Computed values

| Crystal | Symmetry | System | Theory | Remark | Result |
|---|---|---|---|---|---|
| F-terminated m-HfO<sub>2</sub>(-111) (18.3 F nm⁻²) | - | reaction Hf(acnac)* + F* + Hacnac(g) → Hf(acnac)2* + HF(g) (acnac = 4-iminopent-2-en-2-olate) at a top Hf atom (originally bonded to already come out onto the surface, 6.3 Å from its site, and has 6 F), in a rebuilt form of the surface, 1.31 nm² cell | RPBE//r2SCAN+rVV10 | not checked against measurements; the surface has many rebuilt forms, and lower ones may exist; the surface is metastable, as it has a lower form | reaction energy of the ligand's uptake 0.02 eV |
| reaction Si(SH)<sub>3</sub>(g) + e⁻ → Si(SH)<sub>2</sub>(g) + SH⁺(g) + 2e⁻ | - | - | B2GP-PLYP-D3(BJ)//ωB97X-D3(BJ) | not checked against measurements | thermochemical threshold energy at 0 K 12.23 eV |
| a-Ga-Zn-O (cation ratio Ga:Zn = 1:5) | - | Zn atom (neighbours O at 1.84, 1.90 and 1.92 Å; nearest metal Zn at 2.97 Å), defect-free, quenched sample 2 | HSE06 ΔSCF on r2SCAN geometries | not checked against measurements; a learned potential made the glass | core-level Zn 2p binding-energy shift (relative to its element's mean in the defect-free film) 0.48 eV |
| wurtzite ZnO | P6<sub>3</sub>mc, no. 186 | Cu<sub>Zn</sub>-V<sub>Zn</sub> pair, charge -1, spin 1, about Cs symmetry, nucleus: Zn with 4 O at 1.95 to 2.02 Å, 3.26 Å from the atom with the most spin, mean of 2 alike | PBEsol on HSE06 geometries | the isotropic part lacks core polarization | isotropic ⁶⁷Zn hyperfine coupling a -1.98 MHz; axial ⁶⁷Zn hyperfine coupling b (A∥ = a + 2b) 0.42 MHz |
| aqueous [TeCl2(OH)2(H2O)] | - | square pyramidal, singlet | B3LYP-D4/C-PCM with 12 explicit outer waters | - | mean bond length from Te to Cl 2.608 Å; mean bond length from Te to hydroxide 1.950 Å; mean bond length from Te to water 2.506 Å; number of hydrogen bonds donated to the outer waters 4; number of hydrogen bonds accepted from the outer waters 5 |
| a-Ga-Zn-O (cation ratio Ga:Zn = 5:1) | - | Ga atom (bonded to 4 O; 3.96 Å from the defect) at interstitial H (charge +1; as a hydroxyl; nearest metals Ga at 2.5 Å, Zn at 2.6 Å, Ga at 2.8 Å, Ga at 3.4 Å and Zn at 3.5 Å) | LAK on r2SCAN geometries | such values missed their lab check; a learned potential made the glass; includes a lasting rearrangement of the glass | quadrupole coupling C_Q of ⁷¹Ga 20.8 MHz |
| dissociation of adsorbed HCl into adsorbed Cl and H on Al/Ni-terminated NiAl(110) | - | - | rev-vdW-DF2 | this method missed its lab check | activation barrier from the adsorbed reactant 0.15 eV; energy of the transition state relative to the gas-phase reactant -0.08 eV |
| cluster of 6 Ru atoms on a 1L h-BN sheet | - | unreacted with the surface | PBEsol | the same calculation in r2SCAN+rVV10 missed its lab check | energy of the heaped or upright form less the flat-lying form -3.22 eV |